First-principles data

| Crystal | Case | Functional | Remark | Result |
|---|---|---|---|---|
| amorphous InGaZnO₄ quenched at 270 K/ps | O atom (bonded to 1 In and 2 Ga at 1.82 to 2.12 Å), defect-free, quenched sample 2 | r2SCAN with semicore states | such values missed their lab check; a learned potential made the glass | electric quadrupole coupling constant C_Q of the O-17 nucleus 4.60 MHz |
| amorphous In-Ga-Zn oxide (In:Ga:Zn = 4:2:3) | O atom (bonded to 1 In, 1 Ga and 2 Zn at 1.88 to 2.41 Å), defect-free, quenched sample 2 | HSE06 on r2SCAN geometries | such values missed their lab check; a learned potential made the glass | electric quadrupole coupling constant C_Q of the O-17 nucleus 2.64 MHz |
| Ga₂O₃ in the amorphous state | O atom (bonded to 3 Ga; 2.42 Å from the defect) (the lower in coupling of 2 such) at an O vacancy holding one H (charge -1; as H on metal; the missing O was bonded to 3 Ga; nearest metals Ga at 1.3 Å, Ga at 1.8 Å, Ga at 2.5 Å, Ga at 3.0 Å and Ga at 3.1 Å) | HSE06 on r2SCAN geometries | such values missed their lab check; a learned potential made the glass; metals trap two of the electrons, and in HSE06 such forms are almost never as stable as charge +1 | electric quadrupole coupling constant C_Q of the O-17 nucleus 3.89 MHz |
| amorphous multicomponent oxide with In, Ga and Zn cations in a mole ratio of 5:1:6 | O atom (bonded to 1 In and 3 Zn; 3.08 Å from the defect) at an O vacancy (charge 0; the missing O was bonded to 4 In; nearest metals In at 1.5 Å, In at 2.1 Å, In at 2.2 Å, In at 2.6 Å and Zn at 3.7 Å) | r²SCAN | such values missed their lab check; a learned potential made the glass | electric quadrupole coupling constant C_Q of the O-17 nucleus -2.21 MHz; EFG asymmetry parameter η 0.07 |
| amorphous multicomponent oxide with In, Ga and Zn cations in a mole ratio of 4:1:1 | O atom (bonded to 2 In and 1 Ga; 3.87 Å from the defect) at an O vacancy (charge +2; the missing O was bonded to 4 In; nearest metals In at 2.2 Å, In at 2.2 Å, In at 2.7 Å, In at 3.4 Å and In at 3.7 Å) | r²SCAN | such values missed their lab check; a learned potential made the glass; includes a lasting rearrangement of the glass | electric quadrupole coupling constant C_Q of the O-17 nucleus 4.08 MHz; EFG asymmetry parameter η 0.56 |
| amorphous multicomponent oxide with In, Ga and Zn cations in a mole ratio of 2:1:1 | O atom (bonded to 2 In and 2 Zn at 1.99 to 2.18 Å), defect-free, quenched sample 5 | r2SCAN with semicore states | such values missed their lab check; a learned potential made the glass | electric quadrupole coupling constant C_Q of the O-17 nucleus -1.60 MHz |
| amorphous indium gallium oxide with an atomic In:Ga ratio of 1:5 | O atom (bonded to 1 In and 2 Ga at 1.87 to 2.11 Å) (the higher in coupling of 2 such), defect-free, quenched sample 1 | r2SCAN with semicore states | such values missed their lab check; a learned potential made the glass | electric quadrupole coupling constant C_Q of the O-17 nucleus 5.29 MHz |
| amorphous multicomponent oxide with In, Ga and Zn cations in a mole ratio of 10:1:1 | O atom (bonded to 4 In; 2.99 Å from the defect) at an O vacancy (charge +2; the missing O was bonded to 3 In and 1 Zn; nearest metals In at 2.5 Å, In at 2.5 Å, In at 2.6 Å, Zn at 2.7 Å and In at 3.3 Å) | HSE06 on r2SCAN geometries | such values missed their lab check; a learned potential made the glass | electric quadrupole coupling constant C_Q of the O-17 nucleus 2.17 MHz |
| amorphous In-Ga-Zn oxide (In:Ga:Zn = 2:3:1) | O atom (bonded to 1 In and 2 Ga; 2.71 Å from the defect) at an O vacancy holding one H (charge +1; as H on metal; the missing O was bonded to 2 In and 1 Ga; nearest metals Ga at 1.7 Å, In at 2.1 Å, In at 3.3 Å, In at 3.5 Å and Ga at 3.6 Å) | HSE06 on r2SCAN geometries | such values missed their lab check; a learned potential made the glass | electric quadrupole coupling constant C_Q of the O-17 nucleus 5.54 MHz |